Computed values

When the (110) surface of B2 cesium chloride (8.6 Å thick) is calculated with revPBE, the electron affinity (EA) is 0.9 eV.

When the (11-20) surface of norsethite BaC2MgO6 in R-3m (10.2 Å thick) is calculated with DFT-PBE, the electron affinity (EA) is 2.6 eV.

When the (11-20) surface of trigonal ordered Ga0.5Al0.5P in P3m1 (7.8 Å thick) is calculated with DFT-PBE, the electron affinity (EA) is 3.9 eV.

When the (0001) surface of geikielite (magnesium titanate) (4.6 Å thick) is calculated with DFT (LDA), the electron affinity (EA) is 1.8 eV.

When the (100) surface of Si3CGe2 in Imm2 (3.6 Å film) is calculated with DFT-PBEsol, the electron affinity (EA) is 4.3 eV.

When the (11-20) surface of hexagonal ClFPb in P63/mmc (6.4 Å thick) is calculated with DFT-PBE, the electron affinity (EA) is 2.9 eV.

When the (001) surface of CoTa2O6 in P42/mnm (9.0 Å film) is calculated with hybrid DFT (HSE06), the electron affinity (EA) is 3.9 eV.

When the (110) surface of AlAs (aluminum arsenide) (16.2 Å thick) is calculated with PBEsol+D3, the electron affinity (EA) is 4.3 eV. Experimentally, AlAs (F-43m) has an electron affinity of 3.5 eV (approximate value).

When a (001) film of HfZrO4 (about 8 Å thick ({101} on the underlying tetragonal axes), with S for the outermost O) is calculated with HSE06@PBE, the electron affinity (EA) is 4.2 eV.

When the (010) surface of K2NaAlAs2 in Ibam (15.1 Å film) is calculated with DFT (LDA), the electron affinity (EA) is 1.5 eV.

When the (11-20) surface of rhombohedral AlBN2 in R3m (8.5 Å thick) is calculated with DFT-PBE, the electron affinity (EA) is 2.6 eV.

When the (001) surface of orthorhombic KNaTe in Pnma (18.5 Å thick) is calculated with HSE06@PBE, the electron affinity (EA) is 1.5 eV.

When the (11-20) surface of Hg4ZnSe5 in R3m (6.4 Å film) is calculated with LAK, the electron affinity (EA) is 4.4 eV.

We ran hybrid DFT (HSE06) on a 2D sheet of Tl2O (thallium(I) oxide) and found that its electron affinity (EA) is 3.7 eV.

We ran PBE+D3 on the (100) surface of tetragonal CdO (cadmium oxide) in P42/mnm (9.2 Å thick) and found that its electron affinity (EA) is 5.1 eV.

When the (100) surface of O'3-sodium nickel oxide in C2/m (7.5 Å thick) is calculated with HSE03 (remark: doubtful: this k-mesh is coarse for a metal), the electron affinity (EA) is 5.3 eV.